At the revPBE+D3(BJ) level, AlAsB3N3 (Pmm2, #25) shows a mean electron effective mass of 0.58 electron masses.
According to DFT-PBE, O5VW (I4mm, #107) (using the ZrWO5 cell parameters) has a net magnetic moment of 0.1 μB per atom.
Experiment gives SZn (phase not stated) a refractive index of 2.356 (298 K). Experiment gives SZn (wurtzite, P63mc) a size of the birefringence of 0.004 (single crystal, at 1400 nm). Experiment gives SZn (zinc blende, F-43m) an electronic permittivity of 5.1. According to DFT-PBEsol, wurtzite SZn (P6_3mc, #186) (starting prototype: wurtzite) has a mean electronic relative permittivity of 6.013, a long-wavelength refractive index (mean over directions) of 2.452 and a birefringence (extraordinary less ordinary index) of 0.024.
At the PBE+U level, F9Fe2K3Ni (P4/mmm, #123) shows a net magnetic moment of 0.4 μB per atom.